At the PBEsol level, P_S in a sheet of indium(II) sulfide (dopant: P, 5.56%) shows an ionization potential of 6.05 eV. According to PBEsol, Ge_C (site 1 of 4) in Ta5TiC6 (#65) (dopant: Ge, 8.33%) has a lattice constant a of 4.502 Å, a lattice constant b of 13.47 Å, a lattice constant c of 4.500 Å, a mean distance from the doped site to its 6 nearest neighbours of 2.425 Å and a change in volume per atom of 5.124 %.